DFT results

1. amorphous InGaZnO4, O atom (bonded to 2 In and 1 Ga; 3.85 Å from the defect) at an O vacancy (charge +2; the missing O was bonded to 3 In and 1 Ga; nearest metals In at 2.1 Å, Ga at 2.3 Å, In at 2.5 Å, In at 3.0 Å and Ga at 3.3 Å): r²SCAN (remark: not checked against measurements; a learned potential made the glass; includes a lasting rearrangement of the glass; without the cell's charged background, about 0.2 eV higher per unit of positive charge; with the core hole its sign may differ) initial-state chemical shift of the O 1s binding energy from its mean in the defect-free film -0.45 eV, O 1s binding energy shift in the initial-state approximation, relative to the same atom without the defect 0.20 eV